With r²SCAN+D3(BJ), we obtain for triclinic C7H7NO3Se (P-1) (remark: doubtful) a mh* (harmonic average over directions) of 3.612 m0. Calculations on CrNb3C2N2 (P3m1) with DFT-r2SCAN yield a formation energy per atom of -0.61 eV per atom.